## gas-phase reaction BCl2(O2CH) → BCl2 + O2CH
a collision-limit estimate on ωB97M(2)//PBE0-D3(BJ) results
remark: not checked against measurements
maximum possible log10 k∞ at 200 °C, k∞ in s⁻¹: -41.6
maximum possible log10 k∞ at 300 °C, k∞ in s⁻¹: -31.0
maximum possible log10 k∞ at 400 °C, k∞ in s⁻¹: -23.6